compound; symmetry; theory; result
C15H15N5O3Zn; P-1; r2SCAN+rVV10 shifted to the HSE06 gap; "refractive index at 589 nm in a direction 38° from the a axis 1.59; RI at 589 nm (33° from the c axis) 1.81; 589 nm refractive index along an indicatrix axis inclined at 46° to b 1.99"
K3 N3 W1; Cmcm; r2SCAN shifted to the HSE06 gap; "refractive index along the a axis at 589 nm 2.25; index of refraction along b at a wavelength of 589 nm 2.16; nc(589 nm) 2.42"
Ba1 F8 V2; C2/m; r2SCAN+U shifted to the HSE06 gap; "refractive index at 589 nm in a direction 8° from the a axis 1.55; n(589 nm) nearly ⊥ ab 1.56; index of refraction along b at a wavelength of 589 nm 1.63"
KAgCl2; Cmcm; r2SCAN+rVV10 shifted to the HSE06 gap; "refractive index along the a axis at 589 nm 1.77; index of refraction along b at a wavelength of 589 nm 1.80; nc(589 nm) 1.75"